Calculated properties

When a free-standing (011) slab of monoclinic (P21/c) HfO2 with 8 cation layers (with 3 adsorbed HF per face in a 37 Å² surface unit cell) is calculated with r2SCAN+rVV10 (remark: not checked against measurements), the surface stress f along the 5.09 Å cell axis (f > 0 for tension) is -0.53 N/m, the surface stress f⊥ (perpendicular to the 5.09 Å cell edge, positive for tension) is 0.22 N/m and the unsigned shear surface stress along the cell's 5.09 Å side is 0.30 N/m.